Computed values

CdIn2Cl6 (cadmium indium chloride) (P312, #149)
functional: r2SCAN+rVV10
density: 3.52 g cm⁻³
signed distance to the hull of all other phases (positive above): 20 meV/atom
cohesive energy: 2.95 eV/atom

CaCo2PtO6 (calcium cobalt platinum oxide) (C2/m, #12)
functional: DFT-r2SCAN
magnetic moment: 0.00 μB per atom

lithium indium telluride (I4_1/amd, #141)
functional: r2SCAN+rVV10
formation energy per atom: -0.63 eV/atom

Na4BeAs2 (sodium beryllium arsenide) (R-3m, #166)
functional: an independent-particle absorption spectrum (r2SCAN, shifted to HSE06's gap)
electronic contribution to the relative permittivity at the independent-particle level: 5.53
spread in the absorption edge across light polarizations: 0.41 eV
calculated energy of the absorption threshold above the fundamental gap: 0.83 eV